First-principles data

According to PET-OMat-S (machine-learned potential), ordered Ba₀.₅Sr₀.₅Zn₂ (Immm) has a lowest zone-centre optic mode frequency (negative when imaginary) of 36.53 1/cm. According to PBEsol, ordered In₀.₂₅Al₀.₇₅N (R3m) has a volume of 12 Å3/atom. According to AM05, ordered Sr₀.₇₅Ba₀.₂₅S (P4/mmm) has a calculated electronic band gap of 2.3 eV. According to MS0, ordered P₂Se₀.₅S₀.₅ (P-1) (remark: doubtful: it includes the strain energy of another functional's geometry) has an enthalpy of formation of 0.0 eV atom⁻¹. At the HISS level, ZnCd2Al2Se6 (P1) shows a calculated electronic band gap of 2.9 eV. At the PBEsol level, Hf₄AgN₂S (P-6m2) shows a bulk modulus B0 of 180 GPa. According to r2SCAN+D3(BJ)-ATM, Ruddlesden–Popper Sr₃Ti₂O₇ (I4/mmm) (biaxially strained by -1.6% in the (001) plane) (remark: without LO-TO splitting) has a maximum zone-center phonon frequency (no LO-TO splitting) of 679 1/cm. At the r2SCAN+D3(BJ)-ATM level, MoReS₃Te (P3m1) shows a volume of 19 Å3/atom. According to HSE06, In₂GaP₃ (R3) (remark: without LO-TO splitting) has a maximum zone-center phonon frequency (no LO-TO splitting) of 360 1/cm. According to HSE06, Si₃C₂ (Cm) has a density of electronic states g(E) within roughly 0.2 eV on either side of the Fermi level of 0.107 states/eV per atom. At the r2SCAN0 level, InGaAlVAs₄ (Pm) (uniaxial strain ∥ [100]: +1.6%) (remark: doubtful: the step to a band edge, which was taken from another method's bands, may not hold here) shows a calculated electronic band gap of 2.0 eV. At the PBEsol level, ordered InTe₀.₇₅S₀.₂₅ (Pm) shows a mean interatomic distance between sulfur and its 3 nearest neighbouring atoms of 2.604 angstrom and a mean interatomic distance between tellurium and its 3 nearest neighbouring atoms of 2.892 angstrom. At the HSE06 level, ordered Mg₀.₂₅Zn₀.₇₅O (P-43m) shows a lowest zone-centre optic mode frequency (negative when imaginary) of 142.5 1/cm. According to HSE06, BaBe2PAs (I4mm) has a calculated electronic band gap of 0.7 eV. According to r2SCAN, AgTaO3 (Pm-3m) has a relative permittivity εr (electronic contribution, averaged over directions) of 5.783, a n_avg (long-wavelength limit, mean over directions) of 2.405 and a signed birefringence (nε − nω) of 0.000. At the PBEsol level, Mg₂PbGeSb₄ (I-4) (remark: without LO-TO splitting) shows a maximum zone-center phonon frequency (no LO-TO splitting) of 262 1/cm. According to PET-MAD-S 1.6 (machine-learned potential), La2Bi (I4/mmm) has a volume of 34 Å3/atom. At the PBEsol level, Ge₂BO₃Br (P321) (remark: without LO-TO splitting) shows a maximum zone-center phonon frequency (no LO-TO splitting) of 1195 1/cm. According to PBEsol, Mg₂NbO₃ (C2/m) (remark: doubtful: it relaxed to a cell whose proportions differ from the given one's by over 8%) has a density of electronic states g(E) within roughly 0.4 eV on either side of the Fermi level of 0.333 states/eV per atom and a highest phonon frequency at q = 0 for the cell used in the calculation of 555.9 1/cm. At the PBEsol level, Zr₆Ag₃Al₂In (Cmmm) shows a volume of 19 Å3/atom. According to PET-OMAD-S (machine-learned potential), WNi4 (I4/m) (-2.4% uniaxial strain along [110]) (remark: without LO-TO splitting) has a maximum zone-center phonon frequency (no LO-TO splitting) of 271 1/cm. According to PBEsol, Hf₄ZnSnO₂ (P-6m2) has an enthalpy of formation of -1.2 eV atom⁻¹. At the PBEsol level, AgCu₈ (I4/mmm) shows an enthalpy of formation of 0.0 eV atom⁻¹. According to HSE06, Al₂S₂Se (I4₁md) has a volume of 25 Å3/atom.